Calculated properties

We ran RPBE on the (100) face of W$_2$CoB$_2$ (Immm, #71) (4.7 Å thick) and found that its density of states within about 0.2 eV of the Fermi level is 0.826 states/eV per atom.
We ran MACE-MPA-0 (machine-learned potential) on the (110) face of face-centered cubic Li (10.7 Å thick) and found that its surface energy is 0.48 J/m2.
We ran LDA on the (100) surface of Hf3Si2 (P4/mbm) (7.0 Å film) and found that its density of states within about 0.2 eV of the Fermi level is 1.122 states/eV per atom.
We ran PBEsol on the (010) face of ordered In$_{0.25}$Al$_{0.75}$As (Cm, #8) (6.1 Å thick) and found that its calculated band gap is 0.30 eV.
We ran PBE on a V$_{Hf}^{0}$ center (next to 2 C and 4 N) in Hf$_3$ZrCN$_3$ (I4mm, #107) (32 atoms/cell) and found that its mean outward shift of the defect site's first shell of neighbours is 0.092 Å and its largest shift of a host atom is 0.136 Å.
When ordered PtSe$_{1.5}$Te$_{0.5}$ (P3m1, #156) is calculated with r²SCAN+D3(BJ), the density of states within about 0.4 eV of the Fermi level is 0.285 states/eV per atom.
We ran PBE on the (100) surface of Al3As2Sb (Imm2) (10.3 Å film) and found that its calculated band gap is 0.66 eV.
When the (11-20) surface of ThAg2 (P6/mmm) (12.0 Å film) is calculated with r²SCAN+SOC, the work function is 3.74 eV.